DFT results

compound  symmetry  system  method  remark  result
tantalum nitride  P-62m  decohesion between adjacent (10-10) planes, ε phase, cleaved between planes 1.50 Å apart, mixed Ta/N termination on one face and Ta termination on the other  r2SCAN  not checked against measurements; r2SCAN probably overstates the clean faces' magnetism  sum of the unrelaxed surface energies of the two cleavage faces (γ1 + γ2) 7.21 J/m^2; ideal cleavage strength (rigid separation) 57.8 GPa; critical opening δc at peak cohesive stress 0.51 angstrom; unrelaxed work of separation per bond broken 2.27 eV
titanium dioxide  P42/mnm  decohesion between adjacent (001) planes, rutile structure, cleaved between atomic layers 1.48 Å apart, both surfaces terminated by Ti and O  r2SCAN+rVV10 on r2SCAN geometries  not checked against measurements  sum of the unrelaxed surface energies of the two cleavage faces (γ1 + γ2) 5.90 J/m^2; critical stress σc for rigid cleavage, estimated at the r²SCAN peak-stress opening 41.8 GPa
strontium oxide  Fm-3m  decohesion between adjacent (210) planes, cleaved between atomic layers 1.15 Å apart, each surface terminated by both Sr and O  r2SCAN+rVV10 on r2SCAN geometries  not checked against measurements  sum of the unrelaxed surface energies of the two cleavage faces (γ1 + γ2) 2.68 J/m^2; critical stress σc for rigid cleavage, estimated at the r²SCAN peak-stress opening 14.5 GPa